According to r2SCAN with HSE06's shift, amorphous Sn55Ga36Ge9 oxide (remark: a learned potential made the glass) has a refractive index at 633 nm of 2.007. At the DFT-r2SCAN level, YSiTiO$_{x}$ glass (Y:Si:Ti = 87:8:5) (remark: a learned potential made the glass) shows a static relative permittivity of 17.1. At the DFT-r2SCAN level, Si:H glass (24 at.% H, density 2.107 g/cm³) (remark: a learned potential made the glass) shows a static relative permittivity of 14.2. According to DFT-HSE06, amorphous La50Al40Si10 oxide (remark: a learned potential made the glass) has a calculated band gap (tail states included) of 5.31 eV. According to r2SCAN+rVV10, Hf-Al-O-N glass (cation ratio Hf:Al = 77:23, N/(N+O) = 0.19) (remark: a learned potential made the glass) has a mass density of 8.550 g/cm3, an elastic modulus (E) of 162 GPa, an average cation CN of 5.70, a bond length (mean) of 2.061 angstrom and a formation energy per atom (E$_{form}$) of -3.20 eV per atom. According to DFT-r2SCAN, amorphous Si67B33 oxynitride with 33% N (remark: a learned potential made the glass) has a static relative permittivity of 4.72. According to r2SCAN with HSE06's shift, Ga–In–As–Se glass (8 at.% Ga, 7 at.% In, 48 at.% As and 37 at.% Se) (remark: a learned potential made the glass; this method failed a lab check: Tauc gap, between like materials) has a calculated Tauc-plot optical bandgap of 1.20 eV. According to r2SCAN with HSE06's shift, InGeZnO$_{x}$ glass (In:Ge:Zn = 65:22:13) (remark: a learned potential made the glass) has a refractive index at 633 nm of 2.040. At the DFT-r2SCAN level, amorphous Si37La35Hf17Ti11 oxide (remark: a learned potential made the glass) shows a static relative permittivity of 15.3. At the DFT-r2SCAN level, Si$_{0.875}$N$_{0.125}$:H glass (12 at.% H, density 2.346 g/cm³) (remark: a learned potential made the glass) shows a static relative permittivity of 17.1. According to r2SCAN+rVV10, Si–As–Te–Se glass (24 at.% Si, 30 at.% As, 26 at.% Te and 20 at.% Se) (remark: a learned potential made the glass) has a mass density of 4.223 g/cm3, an elastic modulus (E) of 19.2 GPa, a CN_avg of 2.80, a bond length (mean) of 2.458 angstrom and a formation energy per atom (E$_{form}$) of -0.0642 eV per atom. According to DFT-r2SCAN, TaTiO$_{x}$ glass (Ta:Ti = 94:6) (remark: a learned potential made the glass) has a static relative permittivity of 19.5. At the r2SCAN with HSE06's shift level, HfSiAlO$_{x}$ glass (Hf:Si:Al = 50:39:11) (remark: a learned potential made the glass) shows a calculated Tauc-plot optical bandgap of 5.99 eV and a refractive index at 633 nm of 1.809. At the r2SCAN+rVV10 level, amorphous Hf52Zr31Y17 oxide (remark: a learned potential made the glass) shows a mass density of 7.608 g/cm3, an elastic modulus (E) of 133 GPa, an average cation CN of 6.52, a bond length (mean) of 2.154 angstrom and a formation energy per atom (E$_{form}$) of -3.74 eV per atom. According to r2SCAN+rVV10, amorphous Hf73Si15Al12 oxynitride with 43% N (remark: a learned potential made the glass) has a mass density of 8.335 g/cm3, an elastic modulus (E) of 155 GPa, an average cation CN of 5.41, a bond length (mean) of 2.057 angstrom and a formation energy per atom (E$_{form}$) of -2.66 eV per atom. At the r2SCAN+rVV10 level, amorphous Hf50W27Ba23 oxide (remark: a learned potential made the glass) shows a mass density of 7.366 g/cm3, an elastic modulus (E) of 64.1 GPa, an average cation CN of 6.29, a bond length (mean) of 2.248 angstrom and a formation energy per atom (E$_{form}$) of -3.20 eV per atom. At the DFT-r2SCAN level, NbTaTeO$_{x}$ glass (Nb:Ta:Te = 32:7:61) (remark: a learned potential made the glass) shows a static relative permittivity of 26.3. At the DFT-r2SCAN level, amorphous Si67La20Zr13 oxide (remark: a learned potential made the glass) shows a static relative permittivity of 9.54. According to DFT-r2SCAN, Al-Si-Y-O-N glass (cation ratio Al:Si:Y = 40:30:30, N/(N+O) = 0.12) (remark: a learned potential made the glass) has a static relative permittivity of 10.1. According to r2SCAN with HSE06's shift, amorphous Zr62La22Ti16 oxide (remark: a learned potential made the glass) has a calculated Tauc-plot optical bandgap of 4.56 eV and a refractive index at 633 nm of 2.180. According to DFT-r2SCAN, TiHfTaZrO$_{x}$ glass (Ti:Hf:Ta:Zr = 66:14:14:6) (remark: a learned potential made the glass) has a static relative permittivity of 28.0. At the r2SCAN+rVV10 level, amorphous Si59N25H16 at 2.250 g/cm³ (remark: a learned potential made the glass) shows an elastic modulus (E) of 114 GPa, a CN_avg of 3.68, a bond length (mean) of 2.064 angstrom, a formation energy per atom (E$_{form}$) of -0.302 eV per atom and a pressure of -1.7 GPa. According to r2SCAN+rVV10, AlCaSiO$_{x}$ glass (Al:Ca:Si = 47:40:13) (remark: a learned potential made the glass) has a mass density of 2.894 g/cm3, an elastic modulus (E) of 83.4 GPa, an average cation CN of 4.91, a bond length (mean) of 2.067 angstrom and a formation energy per atom (E$_{form}$) of -3.26 eV per atom. According to r2SCAN with HSE06's shift, TaScO$_{x}$ glass (Ta:Sc = 89:11) (remark: a learned potential made the glass) has a calculated Tauc-plot optical bandgap of 4.64 eV and a refractive index at 633 nm of 2.111.